Computed values

DFT-r2SCAN run on InP (space group F-43m), recoiling In atom, bonded to 4 P, 144-atom cell at 0 K, kicked about 3° off [111], 3° from pointing at a bonded neighbour, on a line that passes 0.1 Å from the P atom 2.5 Å ahead, one trajectory after a recoil of 11.9 eV (remark: not checked against measurements) finished: maximum potential energy along the trajectory relative to the perfect crystal = 10.28 eV
HSE06 on r²SCAN geometries run on indium gallium oxide (amorphous, 1 In per 2 Ga), O atom (bonded to 1 In and 2 Ga; 2.85 Å from the defect) at an O vacancy (charge +2; the missing O was bonded to 3 Ga; nearest metals Ga at 1.8 Å, Ga at 2.1 Å, Ga at 2.8 Å, In at 3.1 Å and Ga at 3.5 Å) (remark: such values missed their lab check; a learned potential made the glass) finished: ¹⁷O quadrupole coupling C_Q (eQV_zz/h) = 5.34 MHz
r²SCAN+rVV10 run on perovskite BaZrO3 with 2 Gd substituting for Ba and 1 Ba vacancy per 8 formula units, lowest-energy atomic arrangement found, Pmm2 after optimization at zero stress (remark: not checked against measurements; 4f levels left out) finished: fraction of O character at the top of the valence band = 0.96, CBM Zr fraction = 0.83, CBM O fraction = 0.10, CBM Ba fraction = 0.05
r²SCAN on HSE06 geometries run on sapphire (alumina), Mg-Y pair (MgAl–YAl), charge +1, spin 1, about C1 symmetry, nucleus: Al with 6 O at 1.80 to 2.13 Å, 2.13 Å from the atom with the most spin finished: ²⁷Al quadrupolar coupling constant = 6.44 MHz, net spin within the atom's Voronoi cell = -0.012 electrons
DFT-HSE06 run on wurtzite gallium nitride, F-Zn pair (FN–ZnGa), charge 0, spin 1/2, about C1 symmetry, nucleus: Ga with 4 N at 1.94 to 1.95 Å, 3.16 Å from the atom with the most spin (remark: this charge is never the stable one; the isotropic part lacks core polarization) finished: isotropic hyperfine parameter a(⁶⁹Ga) = 76.5 MHz, ⁶⁹Ga anisotropic hyperfine parameter b (A∥ = a + 2b) = 3.22 MHz
r²SCAN+rVV10 run on clean Ir(111), band of the antisymmetric C-H stretch of CH3 bonded to N (2 modes per cell) at the reacting site before the step SiMe3* → SiMe2* + Me* (earlier: SiMe3(NMe2) dissociates at its bond to NMe2), cell covering 1.0 square nanometres (remark: not checked against measurements) finished: IR intensity per cell from the dynamic dipole normal to the surface = 1.3 km/mol
ωB97X-D3(BJ) run on the product complex of the gas-phase silylation Ta(N(CH3)2)5 + SiH2Cl2 → Ta(N(CH3)2)4(SiHCl2) + HN(CH3)2, singlet finished: entropy relative to the separated reactants at 298 K and 1 bar = -206.0 J/(mol K), total Hirshfeld charge of the reactant 1 fragment = 0.20 e
PBEsol ΔSCF on r²SCAN+rVV10 geometries run on clean Al(111), Cl atom (bonded to Al of the surface) of reacted Si2Cl6 (split into Cl5Si2 (on Al) and Cl (on Al)), 0.91 nm⁻² coverage (remark: its lab check passed, but had no case like this; other products may be lower) finished: Cl 2p3/2 BE (vs. E_F, one-point calibration to experiment) = 198.26 eV
DFT-PBEsol run on bare W(110), band of the W-O stretch of O bonded to Mo and three W (mixed with the antisymmetric W-O stretch of O bonded to Mo and three W; antisymmetric Mo-O stretch of O bonded to Mo and three W; the 3rd highest in wavenumber of 3 such; one mode per cell) at the reacting site after the step MoO2Cl* → MoO2* + Cl* (earlier: MoO2Cl2 dissociates at its bond to Cl), 1.1 nm² cell (remark: such values missed their lab check in r2SCAN+rVV10; other bonds also changed, which the equation doesn't show; the product may have lower forms) finished: harmonic frequency = 318 cm-1
PBEsol ΔSCF on r²SCAN+rVV10 geometries run on bare m-HfO2(001) surface, surface Hf atom (bonded to 6 O, and to F of the adsorbate; 1.2 Å below the adsorbate-free surface's top heavy atom) beside reacted MoF6 (split into F4Mo (on Hf and O) and 2 × F (on Hf)), 0.95 nm⁻² coverage (remark: its lab check passed, but had no case like this; the surface is metastable, as it has a lower form; its calibration, in a metal, may not carry over; other products may be lower; less sure for a transition metal in a compound) finished: Hf 4f7/2 core-level binding energy (CLBE, from the surface's pre-adsorption vacuum level, aligned to one measured peak) = 22.16 eV
HSE06 on r²SCAN geometries run on amorphous In-Ga oxide (In:Ga = 3:1), O atom (bonded to 3 In and 1 Ga; 3.72 Å from the defect) at interstitial H (charge +1; as a hydroxyl; nearest metals Ga at 2.4 Å, In at 2.6 Å, In at 2.7 Å, In at 2.9 Å and In at 3.1 Å) (remark: such values missed their lab check; a learned potential made the glass) finished: ¹⁷O quadrupole coupling C_Q (eQV_zz/h) = 2.25 MHz
ωB97M-V/SMD//B3LYP-D4 run on first transition state in the aqueous oxidation of the Si-Si bond of SiF2-Si on an edge of a ten-atom cage cut from silicon and capped with H, as on a (100) face (a cluster model of silicon) by H2O2 with NH3, 3 further explicit waters, etchant at 1 mol/L, its parts already together, multistep oxidation; at this point: Si-O forms and 2 H transfers finished: Wiberg bond index (WBI) for the Si-Si bond to the departing group = 0.91, net atomic charge of the silicon centre from intrinsic atomic orbitals = 1.21 e, partial charge on the leaving silicon from intrinsic atomic orbital analysis = -0.01 e, WBI(Si–O, forming) = 0.36
harmonic transition-state theory on r²SCAN+rVV10//rev-vdW-DF2 run on reaction Ru(cymene)(tmm)* → Ru(cyclo[C(CH(CH3)2)CHCHC(CH2)CHCH])(tmm)* + H* on Ru(0001) precovered with 10.1 H per nm², 1.59 nm² cell, cymene: p-cymene, tmm: trimethylenemethane (remark: the same calculation in rev-vdW-DF2 missed its lab check on clean surfaces' barriers; the search may have missed a lower arrangement of the layer; may be too fast, as any rise to the separated fragments isn't counted) finished: log10 k_fwd (s⁻¹) at 200 °C = 10.6, log10 k_fwd (s⁻¹) at 300 °C = 11.0, log10 k_fwd (s⁻¹) at 400 °C = 11.4
DFT-HSE06 run on Al4Sb3As (space group P-43m), I on As's site, an ordered alloy finished: nearest-neighbor I-Al distance (charge state +1) = 2.85 Å, I displacement from the ideal lattice site, charge state +1 = 0.07 Å, nearest-neighbor I-Al distance (charge state 0) = 2.84 Å, I displacement from the ideal lattice site, charge state 0 = 0.08 Å
DFT-r2SCAN run on monoclinic ZrO2 (space group P21/c), Ga on Zr's site next to a vacancy of O, charge -3, on the O site with 3 Zr at 2.05 to 2.16 Å, atom: Zr with 6 O at 2.08 to 2.24 Å and 1 Ga at 2.75 Å, 2.1 Å from the defect finished: Zr Bader charge q (ground state) = 2.29 e, Zr Bader charge variation ΔQ with respect to the perfect lattice = -0.38 e
r²SCAN on HSE06 geometries run on wurtzite aluminum nitride (space group P6_3mc, No. 186), Li-H pair (Li_Al–H_i), charge +1, spin 1, about Cs symmetry, nucleus: Al with 4 N at 1.87 to 1.90 Å, 1.9 Å from the atom with the most spin, mean of 4 alike (remark: the ground state is unsure) finished: ²⁷Al quadrupolar coupling constant = 3.77 MHz, net spin within the atom's Voronoi cell = -0.004 electrons
r²SCAN+rVV10 run on t-KNbO3(001) (space group P4mm) between Co-terminated CoAl(001) electrodes in short circuit, 16 cation planes thick, ending in NbO2 below and KO above, CsCl-type CoAl strained to fit the film, abrupt single-domain model, polarized toward the top interface, reached by spontaneous reversal from the opposite polarity, planes counted from the interface that the polarization points away from (remark: not checked against measurements) finished: local cation–anion polar displacement normal to the interface at cation plane 1 = 0.06 Å, local cation–anion polar displacement normal to the interface at cation plane 2 = 0.10 Å, local cation–anion polar displacement normal to the interface at cation plane 3 = 0.13 Å, local cation–anion polar displacement normal to the interface at cation plane 4 = 0.08 Å, local cation–anion polar displacement normal to the interface at cation plane 5 = 0.13 Å, local cation–anion polar displacement normal to the interface at cation plane 6 = 0.08 Å
DFT-HSE06 run on V_O defect in amorphous Sn-Zn oxide, Sn/Zn = 1/1, site-averaged, E_F at the CBM, relative to ½O2 (remark: a learned potential made the glass; not checked against measurements) finished: E_f (q = +2) = 3.14 eV
ωB97X-D3(BJ) run on the gas-phase ligand exchange SiH2(CH2CH3)(N(CH3)2) + Zn(C2H5)2 → SiH(CH2CH3)2(N(CH3)2) + ZnH(C2H5) finished: length of the reacting Si–H bond in the first reactant = 1.50 Å, Mayer bond order of the reacting Si-H bond in the first reactant = 0.94, q(Si) (Hirshfeld, reactant 1) = 0.35 e, reacting Zn-C bond distance in reactant 2 = 1.96 Å, Mayer bond order of the reacting Zn-C bond in the second reactant = 0.97, Hirshfeld charge of the zinc atom in the second reactant = 0.48 e
rev-vdW-DF2//r²SCAN+rVV10 run on α-cristobalite SiO2(101) surface with 4.9 single silanol groups/nm², reaction O-Si(SiCl3)Cl2* + glycol → O-Si(SiCl3)Cl(OCH2CH2OH)* + HCl (co-reactant's ligand exchange; following O-H* + Si2Cl6 → O-Si(SiCl3)Cl2* + HCl; the grafted Si is bonded to one O of the surface; SiCl3 = trichlorosilyl), calculated in a cell of 1.63 square nanometers (remark: not checked against measurements) finished: pre-reaction adsorption energy (negative = energetically favorable) = -1.02 eV, ΔE_rxn (separated reactants → separated products) = -0.36 eV, reaction energy from separated reactants to separated products at the most favorable site found = -0.66 eV, energy of reaction with all products still adsorbed, relative to the isolated reactants = -0.84 eV, desorption energy of the gas-phase product = 0.49 eV
RPBE//rev-vdW-DF2 run on the reaction CH3CH2I* → CH3CHI* + H* on Mo(110) precovered with 1.7 C6H6 per nm², 1.75 nm² cell (remark: only an estimate, as no saddle converged; a reactant or product has no intact minimum; further bonds break past the saddle) finished: forward activation barrier from the adsorbed reactant = 0.67 eV
DFT-r2SCAN run on amorphous oxide with a metal composition of In:Ga:Zn = 3:2:1, Ga atom (bonded to 4 O; 3.93 Å from the defect) at interstitial H (charge +1; as a hydroxyl; nearest metals Ga at 2.3 Å, Zn at 2.5 Å, Ga at 2.7 Å, In at 2.7 Å and Ga at 3.0 Å) (remark: not checked against measurements; a learned potential made the glass; without the cell's charged background, about 0.2 eV higher per unit of positive charge; with the core hole its sign may differ) finished: Ga 1s binding energy shift without final-state effects, relative to the Ga average in the defect-free film = 0.20 eV, initial-state contribution to the Ga 1s binding energy shift, referenced to the same atom with no defect present = 0.04 eV
RPBE ΔSCF on r²SCAN+rVV10 geometries run on uncovered, distorted (100) face of TaN in its cubic phase, F atom (bonded to W, and to Ta of the surface; F-W 2.02 Å, F-surface Ta 2.33 Å) of intact adsorbed WF6, 0.65 nm⁻² coverage (remark: its lab check passed, but had no case like this; the thin slab distorts; the surface is metastable, as it has a lower form; a lower magnetic state wasn't used; the slab is probably too thin, so it may be 0.4 eV off; a bond of the surface opens) finished: F 1s BE (vs. E_F, one-point calibration to experiment) = 684.32 eV
DFT-PBEsol run on β-Si3N4(0001) covered with NH2 (6.0 nm⁻²) and NH (6.0 nm⁻²), band of the antisymmetric Si-N stretch of NH bonded to two Si (mixed with the bend of NH bonded to two Si; 9 modes per cell), cell covering 1.5 square nanometres finished: mean internuclear distance r of the bonds taking part in the stretch = 1.718 Å
binary-encounter-Bethe (BEB) theory on G0W0 levels//ωB97X-D3(BJ) run on gaseous SnH3(NHMe), name: trihydrido(methylamido)tin (remark: not checked against measurements) finished: electron-impact TICS at 10 eV = 0.154 Å², electron-impact TICS at 12 eV = 0.505 Å², electron-impact TICS at 15 eV = 1.95 Å², electron-impact TICS at 20 eV = 4.65 Å², electron-impact TICS at 30 eV = 8.24 Å², electron-impact TICS at 50 eV = 10.7 Å²
rev-vdW-DF2 run on amorphous InGaZnO4 with 6.9 OH per nm², band of the Zn-O stretch of O bonded to Ga and Zn (mixed with the Ga-O stretch of O bonded to Ga and Zn; one mode per cell) at the reacting site after the step O-H* + O-ZnEt* → (O)2Zn* + C2H6 (earlier: ZnEt2 binds at O-H and loses Et as C2H6), 1.2 nm² cell (remark: such values missed their lab check in r2SCAN+rVV10; one small patch, and a learned potential made the glass; the product may have lower forms) finished: harmonic frequency = 622 cm-1
DFT-r2SCAN run on RuSi (space group Pm-3m), in uniaxial strain normal to (110), lateral lattice held (remark: past the first instability in r2SCAN) finished: relative change in volume ΔV/V_0 under 27% tensile strain = 27.0 %
rev-vdW-DF2 run on otherwise clean Si(001)-2×1, with its top layer of Ge, band of the antisymmetric Si-H stretch of SiH2 bonded to two Ge (one mode per cell) at the reacting site before the step SiH2* → SiH* + H* (bridging neighbouring atoms of two dimers in one row (Ge and Ge)), 2.4 nm² cell (remark: not checked against measurements) finished: IR intensity per cell from the dynamic dipole normal to the surface = 40 km/mol
r²SCAN with HSE06 band edges run on Al8SbAs7 (space group F-43m), vanadium (V, which isn't a vacancy) on Al's site, an ordered alloy, on the 16e site with 3 As + 1 Sb neighbours at a mean 2.49 Å (remark: this method missed its lab check) finished: most positive stable charge = 1 e, lowest charge state that is stable = 0.00 e
r²SCAN+rVV10 run on HfO2:S in the polar Pca21 orthorhombic phase, 6.25% anion-site substitution, zero stress, Hf32O60S4 supercell, homogeneous switching via Pbcm with O atoms crossing the cation planes finished: mean anion shift relative to the cation sublattice = 0.561 Å, path-averaged effective charge of an anion = -2.08 e
r²SCAN+rVV10//rev-vdW-DF2 run on reaction Ti(CH3)Cl3(g) + 2 SiH3N(CH3)2(g) → TiSi2(s) + 2 CH3NCH2(g) + 2 H2(g) + CH4(g) + 3 HCl(g) (remark: this method missed its lab check, putting depositions too far uphill) finished: reaction energy without zero-point or thermal corrections = 4.39 eV, ΔG at 200 °C with each gas at 1 bar = 1.22 eV, ΔG at 300 °C with each gas at 1 bar = 0.63 eV, ΔG at 400 °C with each gas at 1 bar = 0.05 eV
HSE06 on r²SCAN geometries run on amorphous oxide with a metal composition of In:Ga:Zn = 3:1:2, O atom (bonded to 2 In and 1 Ga; 3.44 Å from the defect) at interstitial H (charge +1; as a hydroxyl; nearest metals Zn at 2.4 Å, Zn at 2.5 Å, Zn at 2.7 Å, Zn at 2.8 Å and Ga at 3.1 Å) (remark: such values missed their lab check; a learned potential made the glass) finished: ¹⁷O quadrupole coupling C_Q (eQV_zz/h) = 3.64 MHz